LAK on r2SCAN geometries gives a Ga atom (bonded to 4 O; 3.73 Å from the defect) at interstitial H (charge -1; as a hydroxyl; nearest metals Ga at 2.4 Å, Ga at 2.5 Å, Zn at 2.5 Å, Ga at 2.8 Å and In at 2.8 Å) in amorphous InGaZnO4 cooled from the melt at 3 K/ps (remark: such values missed their lab check; a learned potential made the glass; the structure isn't a minimum in HSE06; metals trap two of the electrons, and in HSE06 such forms are almost never as stable as charge +1; includes a lasting rearrangement of the glass) a NQCC C_Q for Ga-71 of 10.7 MHz.